When orthorhombic Ba2La7In3O3 in Cmmm is calculated with PBE, the formation energy is -1.36 eV/atom.
We ran r2SCAN+rVV10 on antiperovskite Sc3InN in Pm-3m and found that its formation energy is -1.31 eV/atom.
When rhombohedral SrGeF6 in R-3m is calculated with r2SCAN, the formation energy is -3.33 eV/atom.
We ran r2SCAN on tetragonal SrSnN2 in I-42d and found that its formation energy is -0.49 eV/atom.
We ran r2SCAN+rVV10 on BaNiTeO6 in P312 (no spin) and found that its formation energy is -1.69 eV/atom.
We ran r2SCAN on ThCr2Si2-type PrCo2Si2 in I4/mmm and found that its formation energy is -0.67 eV/atom.
When tetragonal SrLa2S2F4 in I4/mmm is calculated with r2SCAN, the formation energy is -3.72 eV/atom.
When tetragonal Ru2Ir4P3 in I-4m2 is calculated with r2SCAN, the formation energy is -0.45 eV/atom.